{"compound": "NbN", "space_group": "Fm-3m", "system": "in shear on (110) along [001], other stresses relaxed", "method": "DFT (r2SCAN)", "remark": "in r2SCAN the structure is unstable, or nearly so, even before it's strained; past the peak, where the crystal may have given way", "separation of the niobium–nitrogen neighbours most extended by the load when sheared to 49% strain [Å]": 2.428}